Calculated properties

When LiGaS2 (Pna21) is calculated with r2SCAN, without spin-orbit coupling, over all directions, the average electron effective mass is 0.45 m_e.
We ran HSE06 with spin-orbit coupling where it matters, over all directions on Mg3Be8Al6Ge2N16 (P-3m1) and found that its average electron effective mass is 0.39 m_e.
When tetragonal barium peroxide (I4/mmm, #139) is calculated with r2SCAN, without spin-orbit coupling, over all directions, the average electron effective mass is 0.57 m_e.
We ran r2SCAN+rVV10 on Li₂CdCl₄ (Fd-3m, #227) and found that its average electron effective mass is 0.45 m_e.
When BeSi₄O₉ (Cc, #9) is calculated with HSE06 with spin-orbit coupling where it matters, over all directions, the average electron effective mass is 0.55 m_e.
When In₃GaO₆ (Ia-3, #206) is calculated with HSE06 with spin-orbit coupling where it matters, the average electron effective mass is 0.23 m_e.
We ran r2SCAN, without spin-orbit coupling, over all directions on ZnBeO₂ (Pmc2₁, #26) and found that its average electron effective mass is 0.39 m_e.
We ran r2SCAN, over all directions on DyLuCu2O4 (P2/m) and found that its average electron effective mass is 0.72 m_e.
We ran r2SCAN+rVV10 on La4O4SeS2 (Amm2) and found that its average electron effective mass is 0.45 m_e.
We ran r2SCAN meta-GGA on Li₂AlBS₄ (I-4, #82) and found that its average electron effective mass is 0.45 m_e.
We ran r2SCAN+rVV10 on InBrCl₂ (C2/c, #15) and found that its average electron effective mass is 0.51 m_e.
We ran r2SCAN, without spin-orbit coupling, over all directions on LiCuAl2S4 (Pc) and found that its average electron effective mass is 0.30 m_e.
We ran HSE06 with spin-orbit coupling where it matters, over all directions on Mg₃ZnO₄ (Pmn2₁, #31) and found that its average electron effective mass is 0.36 m_e.
We ran r2SCAN+rVV10, without spin-orbit coupling, over all directions on ilmenite-type lithium metaarsenate (R-3, #148) and found that its average electron effective mass is 0.56 m_e.
We ran r2SCAN+rVV10 on AlSbO4 (I41md) and found that its average electron effective mass is 0.33 m_e.
We ran r2SCAN+U, without spin-orbit coupling, over all directions on Mg₄CoV₃P₁₆O₄₈ (P-1, #2) (remark: or more) and found that its average electron effective mass is 50.00 m_e.